Simulation summary

At the r²SCAN+rVV10 level, a free-standing (110) film of 6 cation layers cut from non-polar orthorhombic (Pbcn) ZrO2 (indexed on a 5.0 × 5.6 × 5.2 Å cell, bare, held to its symmetry) (remark: not checked against measurements; the Pbcn crystal isn't quite a minimum; keeps its phase only while its symmetry is held) shows a surface energy σ (mean of both faces) of 1.72 J/m², an energy with respect to the bulk monoclinic (P21/c) phase of 492.4 meV per cation, an E − E_min (E_min: lowest energy found for this film) of 44 meV per cation and an abs. face-to-face vacuum-level offset of 0.00 eV. At the rev-vdW-DF2 with HSE06 band edges level, Bi_Ge in ordered GeSe₀.₇₅S₀.₂₅ in P1̄, triclinic (ordered alloy, Wyckoff position 2i, coordination 1 S + 2 Se, d_avg = 2.53 Å, Δμ = 0 relative to the pure elements) (remark: not checked against measurements) shows a formation energy for E_F in the middle of the band gap of 0.42 eV and a ground-state defect charge for E_F − E_V = E_g/2 of 1 e. At the r²SCAN level, the Nb_Hf–Hᵢ complex in baddeleyite-type hafnium dioxide (charge -1, C1 symmetry, local vibrational mode: the 3rd highest of 3) shows a kinetic energy distribution (KED) fraction for the H atom in the defect of 0.86 and a fractional contribution to the mode kinetic energy from an O atom in the neighbourhood of the defect of 0.09. According to LAK with a full core hole on r²SCAN geometries, an O atom (neighbours Ga at 1.92 Å (which has 4 O), Ga at 1.94 Å (5 O), Ga at 1.97 Å (4 O), In at 2.51 Å (5 O)) in amorphous InGaZnO₄ with a low mass density of 4.75 g cm⁻³ (defect-free quenched configuration #1, spectral broadening 1 eV, measured ZnO peak used as the energy calibration standard) (remark: such values missed their lab check; a learned potential made the glass) has an O K-edge absorption onset at a cross section of 0.25 Mb of 532.80 eV, a centre of gravity of the oxygen K-edge X-ray absorption spectrum over 528–548 eV of 538.58 eV and a position of the only O K-edge absorption peak of 535.3 eV. At the HSE level, Sb_La in hexagonal lanthanum(III) oxide in P3̄m1, trigonal (total magnetic moment 0 μB for q = +2 and 1 μB for q = +1, metastable configuration at q = +2) (remark: one charge is never the lowest (negative U)) shows a mass-weighted displacement ΔQ between charge states +2 and +1 of 4.59 amu^½ Å and a largest shift in atomic position between the relaxed +2 and +1 charge states of 0.45 Å. According to LAK on r²SCAN geometries, bismuth-doped Si₃Ge (P-4m2) containing 1.9×10²⁰ cm⁻³ of substitutional Bi_Si (0.521% of that sublattice) (ordered alloy, charge-neutral dopants repeated periodically, Si_2Ge_2-coordinated site, cell at the pristine-host r2SCAN lattice, site symmetry mm2 (C2v), spin-orbit omitted) (remark: the same calculation in HSE06 missed its lab check; another form is close in energy, and other methods may prefer it; the sampled k-points may miss some valleys) has an E_F relative to the VB edge of 1.099 eV, an electron optical mass of 0.482 mₑ and a ħω_p of 0.734 eV. According to PBE0-D3(BJ)//ωB97X-D3(BJ), the reactant complex of the gas-phase oxidative addition NiCl2 + CH3CH2I → Ni(C2H5)Cl2I (triplet) (remark: not checked against measurements) has a H − H(separated reactants) at 298 K of -73.0 kJ mol⁻¹. At the r²SCAN+rVV10 level, Be/Sn co-substituted wurtzite AlN with cation-site fractions of 25% Be and 25% Sn (zero external stress, single Al₂₄Be₁₂Sn₁₂N₄₈ SQS cell, lowest-lying free (unconstrained) switching path found, 48-f.u. cell) (remark: not checked against measurements) shows a ΔE_sw (switching barrier) of 73.5 meV per formula unit. At the HSE level, Si_O in ordered Mg₀.₅Zn₀.₅O in Pmc2₁, orthorhombic (ordered alloy structure, 2a position with a local environment of 2 Mg and 2 Zn, site–neighbour distances averaging 1.98 Å) (remark: this charge state isn't settled) shows a d_min(Si–O), q = +6 of 1.63 Å, a displacement of Si from the lattice site in charge state +6 of 1.83 Å, a d_min(Si–O), q = +5 of 1.64 Å, a displacement of Si from the lattice site in charge state +5 of 1.83 Å, a d_min(Si–O), q = +4 of 1.68 Å and a displacement of Si from the lattice site in charge state +4 of 1.90 Å. At the HSE06//r²SCAN+rVV10 level, the reaction O(surface) + H2S(g) → S(surface) + H2O(g) on initially bare rutile TiO2(110), after replacing 2.6 O per nm² by S (1.15 nm² cell) (remark: not checked against measurements; sensitive to the slab's thickness) shows an avg. reaction energy, zero to current coverage of 0.68 eV and a mean reaction energy between 1.7 nm⁻² and this coverage of 0.62 eV. According to PBEsol ΔSCF on HSE06 geometries, an O atom (bonded to 2 Si at 1.65 to 1.66 Å with an angle of 131°; 0.7 Å from the defect's centre; 3.3 Å into the amorphous Si2N2O from the interface) at an N vacancy (charge 0; spin moment 1 μB; 2.7 Å into the amorphous Si2N2O from the interface) in a stack of Si₂N₂O film on the Si(001) substrate (remark: atoms' shifts narrowly missed their lab check; one small model of the interface; atoms move off their sites) has an initial-state contribution to the O 1s core-level shift relative to the same atom without the defect of 0.28 eV and an O 1s chemical shift due to final-state effects, relative to the same atom in the defect-free system of -0.15 eV. At the rev-vdW-DF2 level, ligand dissociation Zn(C₂H₅)(acac)* → acac* + Zn(C₂H₅)* on the (111) facet of Pt (acac: acetylacetonate) (remark: this method missed its lab check) shows a transition-state energy relative to the gas-phase reactant of -1.83 eV. At the rev-vdW-DF2 level, the reaction CH2CHCH2* → CH2CHCH* + H* on Al-terminated NiAl(100) (remark: not checked against measurements) shows a surface reaction energy ΔE, each adsorbate in its own cell of -0.01 eV. According to BEEF-vdW + harmonic transition-state theory on rescaled rev-vdW-DF2 geometries and vibrations, nitrogen in-diffusion at the ferromagnetic nickel(111) surface (2.1 N atoms/nm², from the lowest-energy site within 2.15 Å below the surface to the lowest-energy site at a depth of 2.15–4.3 Å) (remark: the same calculation in rev-vdW-DF2 missed its lab check) has a rate constant at 200 °C expressed as log₁₀(k/s⁻¹) of -7.0, a rate constant at 300 °C expressed as log₁₀(k/s⁻¹) of -3.5 and a rate constant at 400 °C expressed as log₁₀(k/s⁻¹) of -1.1. According to r²SCAN, Pᵢ in WSi₂ (tungsten silicide) in I4/mmm, tetragonal (lowest-energy site, P coordinated by 4 Si and 3 W, host Si pushed off lattice sites) has a d_min(P-Si) of 2.07 Å, a d_min(P-W) of 2.36 Å and a P offset from the closest perfect-lattice Si position (a vacancy) of 0.73 Å. According to r²SCAN, an O atom (bonded to 2 Ga and 2 Zn; 2.66 Å from the defect) at an O vacancy with one H 4.0 Å away (charge -1; as H on metal; the missing O was bonded to 2 Ga and 2 Zn; the metals nearest to the vacant site are Ga at 1.3 Å, Zn at 1.8 Å, Zn at 2.1 Å, Zn at 3.2 Å and Zn at 3.4 Å) in amorphous Ga-Zn oxide (Ga:Zn = 1:1) (remark: not checked against measurements; a learned potential made the glass; metals trap two of the electrons; without the cell's charged background, about 0.2 eV higher per unit of positive charge; with the core hole its sign may differ) has an initial-state chemical shift of the O 1s binding energy from its mean in the defect-free film of 0.46 eV and an O 1s BE shift (initial state only, same atom, defective minus pristine) of -0.14 eV.